PBEsol on HSE06 geometries predicts that the gold-lithium pair (Au_Si–Liᵢ) in Si (charge -1, spin 1/2, about C1 symmetry, nucleus: Si with 4 Si at 2.36 to 2.37 Å, 3.86 Å from the atom with the most spin) has a net spin on the atom (in its Voronoi cell) of 0.029 electrons. r2SCAN-D4//ωB97X-D3(BJ) predicts that the gas-phase dissociative ionization e⁻ + ScCl3(py) → ScCl3⁺ + pyridine + 2 e⁻ (py: pyridine) (remark: not checked against measurements) has a thermochemical threshold energy at 0 K of 12.37 eV. DFT-r2SCAN predicts that the tantalum-hydrogen pair (Ta_Zr–Hᵢ) in baddeleyite (O₂Zr) (charge -1, C1 symmetry, atom: the defect's H, with 1 Ta, 3 O and 1 Zr as neighbours) has an on-site force constant (stiffest axis, with all other atoms held) of 11.0 eV/Å², an on-site force constant (middle axis, with all other atoms held) of 5.71 eV/Å², an on-site force constant (softest axis, with all other atoms held) of 3.24 eV/Å² and a harmonic zero-point energy with H less that with D of 70 meV. r2SCAN+rVV10 predicts that a free-standing Hf₀.₅Zr₀.₅O₂ slab (parent phase: antipolar orthorhombic Pbca, orientation: (001), cation layers: 6) (indexed on a 10.0 × 5.2 × 5.1 Å cell, Hf and Zr in alternate planes, bare, doped with 2 N for O and 1 O vacancy per 53 Å² cell, dopants in the second cation layer) (remark: this method missed its lab check; includes a lasting rearrangement of the host; includes a move of the O vacancy to the surface; the doped film is only metastable with the dopants in the middle; includes a lasting rearrangement of the host with the dopants in the middle; includes a rearrangement of a face with the dopants in the middle) has a segregation energy from the film's middle (negative if favorable) of -0.319 eV per N. harmonic transition-state theory on r2SCAN+rVV10//rev-vdW-DF2 gives the reaction Si2H6* → SiH3SiH2* + H* on Si-terminated HfSi(210) (axes b < c < a) (remark: the same calculation in rev-vdW-DF2 missed its lab check on barriers; an adsorbate has partly split) a log10 of the forward rate constant in s⁻¹ (200 °C) of 8.7, a log10 of the forward rate constant in s⁻¹ (300 °C) of 9.5, a log10 of the forward rate constant in s⁻¹ (400 °C) of 10.1 and a log10 of the backward rate constant in s⁻¹ (300 °C, per site at unit coverages) of 6.9. r2SCAN+rVV10 gives a regular Hf-O bond near the interface of monoclinic HfO₂(001) on amorphous SiO₂ (0.3 Å into the monoclinic HfO2 from interface 1, total charge 0, reaction: Hf-O + H2S → Hf-SH + H-O) (remark: one path at one site in one model; not checked against measurements) a forward barrier of 0.68 eV, a reverse barrier of 0.46 eV and a reaction energy (final less initial state) of 0.23 eV. r2SCAN ΔSCF predicts that an O atom (of a hydroxyl; neighbours Zn at 1.98 Å (which has 3 O), Zn at 2.00 Å (4 O); H at 0.977 Å; 0.98 Å from the defect) at interstitial H (charge -1; as a hydroxyl; nearest metals Zn at 2.2 Å, Zn at 2.5 Å, Ga at 2.5 Å, Ga at 2.7 Å and Ga at 2.7 Å) in Ga-Zn-O in the amorphous phase (Ga:Zn at. ratio 2:1) (remark: a learned potential made the glass; the structure isn't a minimum in HSE06; metals trap two of the electrons; includes a lasting rearrangement of the glass; without the cell's charged background, about 0.2 eV higher per unit of positive charge) has a core-level O 1s binding-energy shift (relative to its element's mean in the defect-free film) of 0.32 eV. ωB97M-V/C-PCM//B3LYP-D4 gives the aqueous oxidation of the Ge-Ge bond of GeH3-GeH3 (a cluster model of germanium) by peracetic acid with HF (3 further explicit waters, etchant at 1 mol/L, its parts already together, one-step oxidation) (remark: this method missed its lab check; B3LYP-D4 and ωB97M-V disagree, so the saddle may be misplaced; probably too high, as this functional overestimates saddles with a long O-O bond; ωB97M-V's barriers for Ge and SiGe are far above those from measured etch rates) a Gibbs energy barrier at 25 °C (largest rise from the reactants or any minimum reached first) of 171.4 kJ/mol and a log10 of the Eyring rate per bond in s⁻¹ (25 °C, 1 mol/L of preassociated etchant) of -17.2. ωB97M-V/C-PCM//B3LYP-D4 gives the aqueous cleavage of the Si-Si bond of Si(OH)3-SiH2PH2 (a cluster model of phosphorus-doped silicon) by OH⁻ (3 further explicit waters, etchant at 1 mol/L, associative path) (remark: this method missed its lab check) a Gibbs energy barrier at 25 °C (largest rise from the reactants or any minimum reached first) of 50.7 kJ/mol and a log10 of the Eyring rate per bond in s⁻¹ (25 °C, 1 mol/L of etchant) of 3.9. transition-state theory on rev-vdW-DF2//r2SCAN+rVV10 predicts that the ligand transfer F* + CH3COCl → Cl* + CH3COF, which hands Cl to a top Zn atom (originally bonded to 4 F and 1 O) on fluorinated wz-ZnO(101̄0), 11.9 F nm⁻² (1.34 nm² cell) (remark: r2SCAN+rVV10 missed its lab check on barriers; a higher saddle may lie on the way; other bonds change too; the barrier may be largely the molecule's release from another site; the surface is metastable, as it has a lower form) has a log10 of the rate constant of crossing the barrier in s⁻¹ (from the adsorbed state, 150 °C) of 6.7, a log10 of the rate constant of crossing the barrier in s⁻¹ (from the adsorbed state, 250 °C) of 7.8 and a log10 of the rate constant of crossing the barrier in s⁻¹ (from the adsorbed state, 350 °C) of 8.5. PBEsol ΔSCF on r2SCAN+rVV10 geometries gives a surface Hf atom (bonded to 5 F and 3 O, and to N of the adsorbate; 1.6 Å below the adsorbate-free surface's top heavy atom) beside intact adsorbed N2H4 on fluorinated monoclinic HfO₂(1̄11) surface (18.3 F/nm²) (coverage 0.76 per nm²) (remark: its lab check passed, but had no case like this; the surface is metastable, as it has a lower form; a bond of the surface opens; less sure for a transition metal in a compound) a core-level Hf 4f7/2 binding-energy shift (relative to the substrate's own line) of 0.97 eV. DFT-r2SCAN predicts that an O atom (bonded to 3 Ga; 3.25 Å from the defect) at an O vacancy holding one H (charge -1; as H on metal; the missing O was bonded to 3 Ga; nearest metals Ga at 1.4 Å, Ga at 1.9 Å, Ga at 2.0 Å, Ga at 3.2 Å and Ga at 3.5 Å) in amorphous In-Ga oxide (In:Ga = 1:5) (remark: such values missed their lab check; a learned potential made the glass; metals trap two of the electrons, and in HSE06 such forms are almost never as stable as charge +1; the sign means little, as η is near 1) has a quadrupole coupling C_Q of ¹⁷O of -2.50 MHz and a field-gradient asymmetry η of 0.94. DD-PBE0 on HSE06 geometries predicts that Fe on Ga's site next to Li on Ga's site in β-Ga2O3 in C2/m (charge 0, spin 5/2, on the Ga site with 4 O at a mean 1.84 Å and the Ga site with 6 O at a mean 2.00 Å, about C1 symmetry, nucleus: O with 1 Li at 2.00 Å and 2 Ga at 2.01 to 2.02 Å, 4.3 Å from the atom with the most spin) has an isotropic ¹⁷O hyperfine coupling a of -9.96 MHz, an axial ¹⁷O hyperfine coupling b (A∥ = a + 2b) of -27.2 MHz, a quadrupole coupling eQVzz/h of ¹⁷O of -14.9 MHz and a net spin on the atom (in its Voronoi cell) of 0.930 electrons. r2SCAN with semicore states predicts that an In atom (bonded to 6 O at 2.09 to 2.33 Å) in amorphous In-Zn oxide (In:Zn = 5:1) (defect-free, quenched sample 3) (remark: such values missed their lab check, which had only other elements; a learned potential made the glass) has a quadrupole coupling C_Q of ¹¹⁵In of -257 MHz. rev-vdW-DF2 predicts that the band of the symmetric C-H stretch of CH3 bonded to C (2 modes per cell) at the reacting site after the step SiH3(NiPr2) → SiH3* + NiPr2* on pristine Ru(0001) slab (1.0 nm² cell) (remark: the product may have lower forms) has a mean length of the stretching bonds of 1.101 Å. binary-encounter-Bethe (BEB) theory on G0W0 levels//ωB97X-D3(BJ) predicts that gaseous ZrF4(SMe2) (name: (dimethyl sulfide)tetrafluorozirconium) (remark: not checked against measurements) has an electron-impact ionization rate coefficient (Maxwellian electrons, kT = 2 eV) of 1.7e-16 m³/s, an electron-impact ionization rate coefficient (Maxwellian electrons, kT = 3 eV) of 1.8e-15 m³/s, an electron-impact ionization rate coefficient (Maxwellian electrons, kT = 5 eV) of 1.5e-14 m³/s and an electron-impact ionization rate coefficient (Maxwellian electrons, kT = 10 eV) of 9.7e-14 m³/s. RPBE//rev-vdW-DF2 predicts that HfH(NH₂)F* → Hf(NH₂)F* + H* on Hf/N-terminated HfN(100) has an activation barrier from the adsorbed reactant of 0.67 eV. DD-RSH-CAM predicts that tungsten replacing gallium (W_Ga) in AlGa₃P₄ in P4̄3m, cubic (an ordered alloy) has a distance from the W atom to its nearest neighbour, P (charge +1) of 2.35 Å, a displacement of the W atom from the lattice site (charge +1) of 0.01 Å, a distance from the W atom to its nearest neighbour, P (charge 0) of 2.34 Å, a displacement of the W atom from the lattice site (charge 0) of 0.01 Å, a distance from the W atom to its nearest neighbour, P (charge -1) of 2.33 Å and a displacement of the W atom from the lattice site (charge -1) of 0.01 Å. harmonic transition-state theory on RPBE//rev-vdW-DF2 predicts that the reaction Ni(CH2CHCH2)2* → Ni(CH2CHCH2)* + CH2CHCH2* on Ni-terminated δ-Ni2Si(100) (axes b < a < c) precovered with 6.7 CH3 per nm² (1.05 nm² cell) (remark: the layer rearranges into a higher form than its reference, and a lower one may exist; DFT didn't follow the whole path; may be too fast, as any rise to the separated fragments isn't counted) has a log10 of the reaction probability per collision from the gas (300 °C, if the layer doesn't block it) of -32.9. DFT-HSE06 predicts that bismuth replacing silicon (Bi_Si) in β-N₄Si₃ (charge 0, spin 1/2, about Cs symmetry, nucleus: Si with 4 N at 1.67 to 1.75 Å, 1.67 Å from the atom with the most spin, mean of 2 alike) (remark: this charge is never the stable one; the isotropic part lacks core polarization) has a principal ²⁹Si hyperfine value (smallest in size) of 5.99 MHz, a principal ²⁹Si hyperfine value (middle in size) of 8.81 MHz and a principal ²⁹Si hyperfine value (largest in size) of 9.34 MHz. r2SCAN+rVV10 gives the band of the antisymmetric C-H stretch of CH3 bonded to C (mixed with the C-H stretch of CH2 bonded to C and N; 13 modes per cell) at the reacting site after the step O-H* + Hf(NEt2)4 → O-Hf(NEt2)3* + HNEt2 on Q³ α-cristobalite SiO₂(101) surface (4.9 SiOH nm⁻²) (1.6 nm² cell) (remark: such values missed their lab check in r2SCAN+rVV10; the product may have lower forms) a harmonic wavenumber of the band's lowest mode of 3078 cm-1 and a harmonic wavenumber of the band's highest mode of 3115 cm-1. r2SCAN+rVV10 on rescaled rev-vdW-DF2 geometries predicts that outward Cl diffusion at ScSi(010) (Sc-terminated) (axes c < a < b, 1.7 Cl atoms/nm², from its most stable site 2.15 to 4.3 Å deep to that on the surface) (remark: not checked against measurements; metastable, as a structure with a displaced host atom lies over 1 eV lower; the saddle leads to a state with a displaced host atom; not the effective barrier, as the route passes a lower minimum that would trap the atom) has an energy of the saddle point relative to the starting site (without zero-point energy) of 1.67 eV. TASK predicts that an O vacancy with added F near the interface of HfO₂/SiO₂ on Si(001) (0.1 Å into the amorphous SiO2 from interface 1, the upper (001) face of Si against SiO2) (remark: one site in one model; shallow levels aren't counted) has a stable charge with the Fermi level at the VBM of Si of 1 e and a stable charge with the Fermi level at the CBM of Si of -1 e. optB88-vdW//rev-vdW-DF2 gives the reaction Co(CH₃CH(CH₃)NCHCNCH(CH₃)CH₃)* → Co* + CH₃CH(CH₃)NCHCNCH(CH₃)CH₃* on Co/Si-terminated CoSi₂(110) (remark: this method puts whole depositions too far uphill) a reaction energy (each species adsorbed separately) of -0.70 eV.